First-principles data

r²SCAN ΔSCF run on monoclinic zirconia, magnesium substituting for zirconium (Mg_Zr), charge -2, atom: Zr with 7 O at 1.98 to 2.33 Å, 3.8 Å from the defect (remark: such values missed their lab check, which had only other elements) finished: Zr 3d core-level shift (CLS) referenced to the ideal bulk crystal = -0.50 eV, initial-state term of ΔE_B(Zr 3d) (defective minus perfect crystal) = -0.52 eV, final-state relaxation contribution to the Zr 3d BE shift from the perfect-lattice value = 0.02 eV
RPBE//rev-vdW-DF2 run on Ru(CH2CHCH2)2(cod) adsorbed on Ru(0001), cod: 1,5-cyclooctadiene (remark: the same calculation in rev-vdW-DF2 missed its lab check) finished: adsorption energy E_ads (negative = bound) = 0.48 eV, formation energy, ΔE_form, using solid Ru, CH4 gas and H2 gas as references = 17.60 eV
a collision-limit estimate on CCSD(T)//PBE0-D3(BJ) run on gas-phase reaction Ta(SiH3)Cl4 → Ta(SiH3)Cl3 + Cl (remark: not checked against measurements) finished: maximum possible log10 k∞ at 200 °C, k∞ in s⁻¹ = -24.0, maximum possible log10 k∞ at 300 °C, k∞ in s⁻¹ = -16.9, maximum possible log10 k∞ at 400 °C, k∞ in s⁻¹ = -11.9
B2GP-PLYP-D3(BJ)//ωB97X-D3(BJ) run on EI fragmentation GeH2(NH3) + e⁻ → [NH3]⁺ + GeH2 + 2e⁻ (gas phase) (remark: not checked against measurements) finished: thermochemical threshold at 0 K = 10.96 eV
ωB97M-V//ωB97X-D3(BJ) run on gas-phase dissociative electron attachment e⁻ + GaMe2(SiCl3) → GaMe(SiCl3) + CH3⁻ (remark: not checked against measurements) finished: thermochemical threshold at 0 K = 3.12 eV
DFT-LDA run on monoclinic HfO2, space group P21/c, with Ti substituted on 37.5% of the cation sublattice, cell and ions relaxed to zero stress, single Hf20Ti12O64 SQS cell (remark: not checked against measurements) finished: shortest lattice parameter of the pseudocubic cell = 4.935 angstrom, middle pseudocubic lattice parameter = 5.032 angstrom, longest pseudocubic lattice parameter = 5.137 angstrom
r²SCAN molecular dynamics run on hydrogen-terminated silicon (111) surface (one H per topmost atom) after uptake of 1.7 HCl per square nanometer, recoil ejection of Cl from the surface, Cl atom 0.26 Å below the topmost atom, with 1 Cl-Si bond to the surface, 4.911 eV recoil along the outward surface normal, 1.15 nm² cell, 0 K, single trajectory finished: max. Cl restoring force = 2.64 eV/Å, Cl rise at F_max = 0.51 angstrom, off-normal flight angle at the point of Cl escape = 1 °, lateral translational energy of Cl upon detachment from the surface = 0.00 eV, slab KE as Cl clears the surface = 0.22 eV, Δr_max of the slab atoms as the ejected Cl comes clear = 0.32 angstrom
PBE0-D3(BJ)/SMD//B3LYP-D4 with no outer waters and a literature proton hydration energy run on loss of H⁺ from [Zn(H2PO4)(H2O)5]⁺ to give [Zn(HPO4)(H2O)5] in water, ligand, in any protonation state: phosphate (remark: the same calculation in ωB97M-V/SMD missed its lab check; the method's mean absolute error on like measurements is 4.1 log units) finished: −log K_a at 25 °C = 5.6
HSE06 hybrid DFT run on Si2N2O (Cmc21), vacancy of N next to interstitial H, charge -1, spin 1/2, about C1 symmetry, nucleus: Si with 1 O at 1.65 Å, 2 N at 1.75 to 1.77 Å and 1 Si at 2.52 Å, 3.11 Å from the atom with the most spin (remark: this charge is never the stable one; the isotropic part lacks core polarization) finished: smallest-magnitude principal value of the ²⁹Si hyperfine tensor = -358 MHz, ²⁹Si A-tensor principal component of second-largest magnitude = -359 MHz, largest-magnitude principal component of A(²⁹Si) = -414 MHz
scalar-relativistic r²SCAN run on an isolated pair of neutral Na and Zr atoms, lowest electronic state found, positive if the Zr end is positive finished: dipole moment function μ(R) at R = 1.8 Å = -0.47 D, dipole moment function μ(R) at R = 2 Å = -0.76 D, dipole moment function μ(R) at R = 2.2 Å = -0.92 D, dipole moment function μ(R) at R = 2.4 Å = -1.02 D, dipole moment function μ(R) at R = 2.6 Å = -1.12 D, dipole moment function μ(R) at R = 2.8 Å = -1.36 D
ωB97M-V//ωB97X-D3(BJ) run on gas-phase dissociation WOCl4(OMe2)⁻ → WOCl3(OMe2)⁻ + Cl (remark: not checked against measurements; far from the other functionals; a ground state's spin is unsure) finished: fragmentation energy at 0 K = 4.20 eV
rev-vdW-DF2//r²SCAN+rVV10 run on MgCp2 adsorbed on a free monolayer of MoS2, coverage 0.72 per nm², intact (remark: not checked against measurements) finished: adsorption energy (negative if bound) = -0.50 eV
r²SCAN on HSE06 geometries run on monoclinic hafnium oxide (P21/c, No. 14), manganese substituting for hafnium (Mn_Hf), charge -1, spin 2, about C1 symmetry, nucleus: Hf with 7 O at 2.04 to 2.25 Å, 3.1 Å from the atom with the most spin (remark: hardly checked against measurements for such a metal; the isotropic part lacks core polarization) finished: Hf-177 isotropic HFCC = 4.86 MHz, ¹⁷⁷Hf anisotropic hyperfine parameter b (A∥ = a + 2b) = 0.29 MHz
r²SCAN ΔSCF on r²SCAN+rVV10 geometries run on a-SiO2 (4.1 OH/nm²), C atom (in C2H6NSn; bonded to 3 H and N; one of 2 alike) of the adsorbed product of the step O-H* + (O)2Sn(NMe2)2* → (O)3Sn(NMe2)* + HNMe2 (earlier: Sn(NMe2)4 binds at O-H and loses NMe2 as HNMe2, then the grafted group loses NMe2 as HNMe2 to another O-H), coverage 0.69 × 10¹⁴ cm⁻² (remark: not checked against measurements; one small patch, and a learned potential made the glass; the surface is metastable, as it has a lower form; the product may have lower forms) finished: carbon 1s binding energy minus that of carbon bonded to 3 hydrogen atoms and one nitrogen atom in gaseous Sn(NMe2)4 = 0.34 eV, initial-state C 1s CLS (ref.: C bonded to 3 H and N in gas-phase Sn(NMe2)4) = 0.76 eV, final-state (screening) part of the C 1s shift (relative to C bonded to 3 H and N in gaseous Sn(NMe2)4) = -0.42 eV
r²SCAN-D4//ωB97X-D3(BJ) run on reactant complex (RC) for PtCl2(CO)2 + CH3CH(CH3)OH → Pt(CH3CH(CH3)O)Cl(CO)2 + HCl (protolysis, gas phase), singlet state (remark: not checked against measurements) finished: enthalpy relative to the separated reactants at 298 K = -27.4 kJ/mol
r²SCAN on HSE06 geometries run on corundum (alumina), vacant aluminum site (Va_Al), charge -1, spin 1, about C1 symmetry, nucleus: O with 4 Al at 1.85 to 2.08 Å, 2.3 Å from the atom with the most spin, mean of 2 alike finished: oxygen-17 quadrupole coupling constant (QCC) = 3.19 MHz, spin-up minus spin-down electron count in the atom's Voronoi cell = 0.130 electrons